Simulation summary

ωB97M-V//PBE0-D3(BJ) predicts that gaseous TaCp(CO)4 has a ground-state spin degeneracy, 2S+1 of 1. ωB97M-V//ωB97X-D3(BJ) predicts that gaseous TiI⁻ (anion of: titanium monoiodide) has a GS spin multiplicity of 3. ωB97M-V//ωB97X-D3(BJ) gives gaseous RuHF⁺ (cation of: fluorohydridoruthenium) a GS spin multiplicity of 4. ωB97M-V//ωB97X-D3(BJ) predicts that gaseous Ir(O2CH) (name: (formato)iridium) (remark: a ground state's spin is unsure) has a GS spin multiplicity of 3. ωB97M-V//ωB97X-D3(BJ) predicts that gaseous P(SH)⁻ (anion of: (sulfanyl)phosphorus) has a GS spin multiplicity of 2. ωB97M-V//ωB97X-D3(BJ) predicts that gaseous RuO2F (name: fluorodioxoruthenium) has a GS spin multiplicity of 2. ωB97M-V//ωB97X-D3(BJ) gives gaseous V(vinyl)Cl3⁻ (anion of: trichloro(vinyl)vanadium) a GS spin multiplicity of 3. ωB97M-V//ωB97X-D3(BJ) gives gaseous Ta(OEt)2⁻ (anion of: diethoxotantalum) (remark: a ground state's spin is unsure) a GS spin multiplicity of 3. ωB97M-V//PBE0-D3(BJ) gives gaseous RhCp(C2H4)2 a multiplicity of the most stable spin state of 1. ωB97M-V//ωB97X-D3(BJ) predicts that gaseous CoCp(NH3) (name: ammine(cyclopentadienyl)cobalt) has a GS spin multiplicity of 3. ωB97M-V//ωB97X-D3(BJ) gives gaseous Mo(dmae)2 (name: bis(2-dimethylaminoethoxo)molybdenum) (remark: a ground state's spin is unsure) a GS spin multiplicity of 5. ωB97M-V//ωB97X-D3(BJ) gives gaseous IrMe2 (name: dimethyliridium) a GS spin multiplicity of 2.